* Li14Cr2N8H [P-3]: DFT (r2SCAN) magnetisation 0.049 T, spin polarisation at Fermi level 100 %
* Sr2Ge2Bi [Cmmm]: r²SCAN+rVV10 wavelength (dip in reflectance) 670 nm, reflectance (dip in reflectance) 35 %
* SnPt2Ge2 [No. 12]: DFT (r2SCAN) permittivity at 633 nm (ε1) 0.77, permittivity at 633 nm (ε2) 22
* Pb2MnCl6 [P42/mnm]: r²SCAN+U+rVV10 mean spins with what they induce (Mn) 5 μB
* U3PbTl4O12 [No. 229]: hybrid DFT (HSE06) theoretical band gap with spin-orbit coupling 2.88 eV
* Ti2Cs2S9 [No. 146]: r²SCAN+rVV10 hole mass (along c) 0.58 m_e
* NbNaO3 [No. 33]: DFT (r2SCAN) mean Bader basin volume (Na) 8.1 Å³, mean Bader basin volume (Nb) 9.0 Å³, mean Bader basin volume (O) 14.0 Å³
* SnLa4As2S [No. 10]: hybrid DFT (HSE06) theoretical band gap 0.00 eV
* MoY2Ba3O9 [No. 15]: r²SCAN shifted to the HSE06 gap refractive index at 589 nm (along b) 2.18, refractive index at 589 nm (at 26° from c) 2.18, refractive index at 589 nm (at 25° from a) 2.19
* Co2Ge3O8 [No. 12]: r²SCAN+U shifted to the HSE06 gap refractive index at long wavelengths 1.91, electronic permittivity 3.64, refractive index at 589 nm 1.94, birefringence at long wavelengths 0.048, birefringence at 589 nm 0.050, Abbe number 41
* PtGeF6 [C2/m]: r²SCAN+rVV10 shifted to the HSE06 gap refractive index at long wavelengths 1.62, electronic permittivity 2.64, refractive index at 589 nm 1.64, birefringence at long wavelengths 0.079, birefringence at 589 nm 0.083, Abbe number 48
* AlBiBaS4 [No. 11]: r²SCAN+rVV10 electron mass (along b) 0.47 m_e, electron mass (at 18° from the normal to the ab plane) 1.3 m_e, electron mass (at 18° from a) 1.6 m_e